Simulation summary

cyclo[C(CH2)CCCCHCH] surface species on ruthenium (10-15); RPBE//rev-vdW-DF2 (remark: the same calculation in rev-vdW-DF2 missed its lab check); formation energy (against CH4(g) and H2(g)): 9.04 eV